r2SCAN+U gives CaLa₂FeO₆ [#12] an elastic constant (C46) of -0.6 GPa.

r2SCAN+rVV10 gives LiCl₂ [#2] a field gradient Vzz (Li) of -0.053 ×10²¹ V/m², a field gradient's asymmetry (Li) of 0.52, a quadrupole coupling size (Li) of 0.052 MHz and a highest NQR line (Li) of 0.027 MHz.

DFT (r2SCAN) gives Y3Cu2Ga7 [R-3m] a unscreened plasma energy of free electrons of 4.16 eV, a least unscreened plasma energy over polarisations of 3.83 eV, a lowest plasmon of 14.31 eV, a sunlight absorbed by an opaque piece of 40 %, a daylight through a 10 nm film of 14 % and a width of hyperbolic range of 0.00 eV.

DFT (r2SCAN) gives Sr₂PtGa₇ [#115] a states at the Fermi level of 0.33 per eV per atom.

r2SCAN+U shifted to the HSE06 gap gives Cu₂CoF₉ [#12] a refractive index at 589 nm (at 20° from c) of 2.11, a refractive index at 589 nm (along b) of 2.13 and a refractive index at 589 nm (at 20° from a) of 2.14.

DFT (r2SCAN) predicts that Hf₂Pt₃Au [#99] has a computed band gap with spin-orbit coupling of 0.00 eV.

DFT (r2SCAN) gives Ba2NiZn6 [P-3m1] a field gradient Vzz (Ba) of 0.12 ×10²¹ V/m², a field gradient's asymmetry (Ba) of 0.00, a quadrupole coupling size (Ba) of 0.659 MHz, a highest NQR line (Ba) of 0.330 MHz, a field gradient Vzz (Ni) of -0.29 ×10²¹ V/m² and a field gradient's asymmetry (Ni) of 0.00.

DFT (r2SCAN) gives YSc2Al6 [P6/mmm] a field gradient Vzz (Y) of -6.25 ×10²¹ V/m², a field gradient's asymmetry (Y) of 0.00, a field gradient Vzz (Sc) of -2.88 ×10²¹ V/m², a field gradient's asymmetry (Sc) of 0.00, a quadrupole coupling size (Sc) of 15.3 MHz and a highest NQR line (Sc) of 3.28 MHz.

DFT (r2SCAN) predicts that La₂Ni₃Zn₂ [#12] has a mean Bader basin volume (La) of 24.1 Å³, a mean Bader basin volume (Ni) of 18.1 Å³ and a mean Bader basin volume (Zn) of 18.2 Å³.

hybrid DFT (HSE06) gives LiTl₂ScF₆ [#225] a computed band gap of 5.5 eV.

r2SCAN+rVV10 predicts that La₄MgTe₇ [#8] has an electron mass (along b) of 0.34 m_e, an electron mass (at 3° from a) of 0.70 m_e and an electron mass (at 3° from the normal to the ab plane) of 1.9 m_e.

r2SCAN+rVV10 predicts that CsNaMg₂P₂ [#99] has a hole mass (in the ab plane) of 0.65 m_e and a hole mass (along c) of 5.6 m_e.